Calculated properties

When zincblende gallium bismuthide in #216 is calculated with r2SCAN+rVV10, the atomic volume is 31.5 Å³/atom.
We ran r2SCAN+rVV10 on Th2IrCl2 in #12 and found that its atomic volume is 28.2 Å³/atom.
We ran r2SCAN on YAmV2O8 in #119 and found that its atomic volume is 13.8 Å³/atom.
When UNi4Zn in #216 is calculated with r2SCAN, the atomic volume is 13.3 Å³/atom.
When Hf5In2 in #12 is calculated with r2SCAN, the atomic volume is 22.0 Å³/atom.
We ran r2SCAN on V2MnPd8 in #12 and found that its atomic volume is 14.7 Å³/atom.
When Ti4CoPd in #123 is calculated with r2SCAN, the atomic volume is 15.2 Å³/atom.
When Tl2FeSnF6 in #59 is calculated with r2SCAN+U, the atomic volume is 18.1 Å³/atom.
When CsHgVBr6 in #5 is calculated with r2SCAN+U+rVV10, the atomic volume is 37.0 Å³/atom.
When Cs2Cd3ScF12 in #166 is calculated with r2SCAN, the atomic volume is 19.1 Å³/atom.
When RbGaGeS4 in #4 is calculated with r2SCAN+rVV10, the atomic volume is 26.9 Å³/atom.
We ran r2SCAN on Sc4CuZn2Al in R-3m and found that its atomic volume is 18.3 Å³/atom.